Calculated properties

tetragonal perovskite barium titanium oxide, copper substituting for titanium by r2SCAN with HSE06 band edges (remark: the perfect host is probably unstable at 0 K; this method missed its lab check on levels) → classical electron capture barrier ΔE$_b$ (initial charge -1) 0.39 eV